Ga$_{2}$CrSbO$_{8}$ (space group Cmmm, #65), at 600 K | r2SCAN+U | median mean free path of heat carriers: 11 nm | median velocity of the phonons responsible for heat conduction: 3.9 km/s | κ-weighted median phonon relaxation time: 2.2 ps
BeAl$_{2}$S$_{4}$ (beryllium aluminum sulfide) (space group I$\bar{4}$2m, #121), at 300 K | DFT-r2SCAN | frequency ω at which the normalized cumulative κ$_{L}$ reaches 50%: 80 cm^-1 | frequency ω at which the normalized cumulative κ$_{L}$ reaches 90%: 173 cm^-1
sodium yttrium orthosilicate (NaYSiO$_{4}$) (space group Pnma, #62) | DFT-r2SCAN | rms displacement of Na along the a axis at 298 K: 0.110 Å | u$_{rms}$(Na) along b at 298 K: 0.104 Å | u$_{rms}$ of Na along c at 298 K: 0.099 Å | rms displacement of Y along the a axis at 298 K: 0.065 Å | u$_{rms}$(Y) along b at 298 K: 0.067 Å | u$_{rms}$ of Y along c at 298 K: 0.070 Å
intermetallic ZrRh (space group Pnma, #62) | DFT-r2SCAN | plasma energy ħω_p: 3.1 eV | r.m.s. band velocity at the Fermi level: 0.43 ×10⁶ m/s | electronic density of states N(E$_{F}$) for both spin directions: 0.37 per eV per atom | total e–ph coupling constant: 0.27 | transport electron-phonon coupling constant: 0.26 | median phonon energy weighted by α_tr²F(ω)/ω: 15 meV
beta-indium(II) selenide (space group P6$_{3}$/mmc, #194) | r2SCAN+rVV10 | mean vibrational wavenumber of the In sublattice: 119 cm^-1 | mean vibrational wavenumber of the Se sublattice: 144 cm^-1
C2A (Ca$_{2}$Al$_{2}$O$_{5}$) (space group Fmmm, #69) | DFT-r2SCAN | one-dimensional rms displacement of Ca atoms at 0 K: 0.046 Å | one-dimensional rms displacement of Al atoms at 0 K: 0.045 Å | one-dimensional rms displacement of O atoms at 0 K: 0.054 Å
Cu$_{2}$CdSiTe$_{2}$Se$_{2}$ (space group Fmm2, #42) | r2SCAN + SOC (remark: The undoped crystal's own electrons and holes change the coefficient by 10 μV/K or more up to 10¹⁸ per cm³ at 600 K and up to 10¹⁹ at 900 K, and the second set's often at heavier doping and lower temperature too. Those values, of which some even have their sign reversed, hang on the gap, and on giving electrons and holes the same relaxation time. r2SCAN usually makes a gap too narrow. HSE06 gives these bands a gap of 1.08 eV) | relaxation-time-normalized electrical conductivity of the undoped crystal parallel to the c axis at 300 K: 3.9e-05 ×10¹⁸ per Ω m s | relaxation-time-normalized electrical conductivity of the undoped crystal parallel to the c axis at 600 K: 0.020 ×10¹⁸ per Ω m s | relaxation-time-normalized electrical conductivity of the undoped crystal parallel to the c axis at 900 K: 0.22 ×10¹⁸ per Ω m s
Zr$_{4}$NbC$_{5}$ (zirconium niobium carbide) (space group I4/mmm, #139) | DFT-r2SCAN | avg. on-site spring constant k of Zr: 283 N/m | avg. on-site spring constant k of Nb: 178 N/m | avg. on-site spring constant k of C: 205 N/m